DFT results

AuInTe$_{2}$ [P3m1], point defect $\mathrm{Cd_{In}}$, 1 out of 9; DFT (PBEsol); ΔE$_{sub}$ -0.6 eV
BeBr$_{2}$ [C2/c], point defect $\mathrm{Sb_{Be}}$, 1 out of 10; PET-OMat-S (machine-learned potential) (remark: doubtful: it includes the strain energy of another functional's geometry); ΔE$_{sub}$ 2.8 eV
TiGe$_{3}$Si$_{2}$N$_{8}$ [Pm], point defect $\mathrm{S_{N}}$ (site 2 of 8), 1 out of 24; SevenNet-0 (machine-learned potential); ΔE$_{sub}$ 1.4 eV
ScAlN$_{2}$ [C2/m], point defect $\mathrm{Si_{Al}}$ (site 2 of 2), 1 out of 6; DFT (PBEsol) (remark: doubtful: it includes the strain energy of another functional's geometry); ΔE$_{sub}$ 1.8 eV
TaNbCN [P3m1], point defect $\mathrm{P_{C}}$, 1 out of 9; SCAN (remark: doubtful: it includes the strain energy of another functional's geometry); ΔE$_{sub}$ 2.3 eV
RhCuAl$_{4}$ [I422], point defect $\mathrm{Zn_{Al}}$, 1 out of 16; DFT (PBE); ΔE$_{sub}$ 0.5 eV
Si$_{2}$GeSn [R3m], point defect $\mathrm{Bi_{Sn}}$, 1 out of 7; DFT (LDA) (remark: doubtful: it includes the strain energy of another functional's geometry); ΔE$_{sub}$ 1.0 eV
Ni3In2S2 [R-3m], Ga substituting for In (6-fold site), 1 in 8; DFT (PBE); ΔE$_{sub}$ 0.2 eV
Ti$_{9}$WGe$_{6}$ [Amm2], point defect $\mathrm{Si_{Ge}}$ (site 2 of 4), 1 out of 12; SevenNet-0 (machine-learned potential); ΔE$_{sub}$ -0.3 eV
Sr2HfRuO6 [I4/m], Na substituting for Sr, 1 in 6; DFT (PBEsol); ΔE$_{sub}$ 3.0 eV
GaAl$_{4}$P$_{5}$ [Cm], point defect $\mathrm{As_{P}}$ (site 3 of 5), 1 out of 15; PW91 (remark: doubtful: it includes the strain energy of another functional's geometry); ΔE$_{sub}$ 0.3 eV
CuPt-ordered GaAlAs2 [R3m], Sb substituting for As (next to 1 Al and 3 Ga), 1 in 14; DFT (r2SCAN) (remark: doubtful: it includes the strain energy of another functional's geometry); ΔE$_{sub}$ 0.7 eV
γ-CuI [F-43m], Te substituting for I, 1 in 16; DFT (PBEsol); ΔE$_{sub}$ 0.7 eV
Li2CdSnS4 [Pmn21], As substituting for S (site 2 of 3), 1 in 16; PBEsol+D3 (remark: doubtful: it includes the strain energy of another functional's geometry); ΔE$_{sub}$ 2.5 eV
Ga$_{3}$AsSb$_{2}$ [P3m1], point defect $\mathrm{S_{Sb}}$ (site 1 of 2), +3% biaxial strain in the (0001) plane (cubic {111}), 1 in 8 substituted; DFT (LDA); ΔE$_{sub}$ -0.2 eV
antiperovskite Ca3PbO [Pm-3m], Cd substituting for Pb, 1 in 8; BLYP (remark: doubtful: it includes the strain energy of another functional's geometry); ΔE$_{sub}$ 1.2 eV
InAlAsSb [P3m1], point defect $\mathrm{Sn_{In}}$, 1 out of 9; DFT (PBEsol) (remark: doubtful); ΔE$_{sub}$ 0.6 eV
RuIrSi$_{2}$ [P4/mmm], point defect $\mathrm{In_{Ir}}$, 1 out of 8; DFT (r2SCAN) (remark: doubtful: the cell's symmetry or starting geometry may have kept it from a lower structure); ΔE$_{sub}$ 4.0 eV
ThOs$_{2}$Si$_{2}$ [I4/mmm], point defect $\mathrm{Co_{Os}}$, 1 out of 10; DFT (r2SCAN); ΔE$_{sub}$ 0.2 eV
Hg$_{3}$Zn$_{3}$S$_{5}$Se [P3m1], point defect $\mathrm{Ga_{Zn}}$ (site 3 of 3), 1 out of 9; DFT (PBEsol); ΔE$_{sub}$ 1.0 eV
Ge$_{2}$As$_{2}$Te$_{5}$ [P-3m1], point defect $\mathrm{Bi_{Te}}$ (next to 6 Ge), 1 out of 20; DFT (r2SCAN) (remark: doubtful: it includes the strain energy of another functional's geometry); ΔE$_{sub}$ 1.1 eV
rhombohedral BiFeO$_{3}$ [R3c], point defect $\mathrm{Sn_{Bi}}$, 1 out of 6; DFT (PBEsol); ΔE$_{sub}$ 0.0 eV
Ba$_{2}$ZrTiO$_{6}$ [Pmm2], vanadium replacing Ti, 1 out of 4; DFT (r2SCAN); ΔE$_{sub}$ 2.3 eV
rock-salt VC, point defect $\mathrm{N_{C}}$, 1 out of 16; PET-MAD-S 1.6 (machine-learned potential); ΔE$_{sub}$ -1.2 eV
Mo$_{3}$S$_{4}$SeTe [Cm], point defect $\mathrm{Br_{S}}$ (site 1 of 4), 1 out of 20; r²SCAN+D3(BJ); ΔE$_{sub}$ 1.7 eV
RuCuAl$_{3}$ [I4mm], point defect $\mathrm{Pb_{Al}}$ (next to 2 Al, 4 Cu and 4 Ru), 1 out of 15; optB88-vdW (remark: doubtful: it includes the strain energy of another functional's geometry); ΔE$_{sub}$ 2.7 eV
Cd$_{3}$ZnSe$_{4}$ [P-43m], point defect $\mathrm{Sb_{Se}}$, 1 out of 16; DFT (PBEsol); ΔE$_{sub}$ 2.2 eV
CGeSi$_{14}$ [P-42m], point defect $\mathrm{P_{Si}}$ (site 4 of 5), 1 out of 28; DFT (r2SCAN) (remark: doubtful); ΔE$_{sub}$ 0.3 eV
maslovite (PtBiTe), point defect $\mathrm{Cl_{Te}}$, 1 out of 8; SevenNet-l3i5 (machine-learned potential); ΔE$_{sub}$ 0.5 eV
Mg3CuO4 [Pm-3m], Au substituting for Cu, 1 in 4; DFT (PBEsol); ΔE$_{sub}$ 2.4 eV
Sb$_{4}$SeS$_{5}$ [P2$_{1}$/m], point defect $\mathrm{P_{Se}}$, 1 out of 4; PBE+D3 (remark: doubtful: it includes the strain energy of another functional's geometry); ΔE$_{sub}$ 1.5 eV
Al$_{4}$PAs$_{2}$Sb [P-42m], point defect $\mathrm{Te_{P}}$, 1 out of 4; rSCAN (remark: doubtful: it includes the strain energy of another functional's geometry); ΔE$_{sub}$ 1.2 eV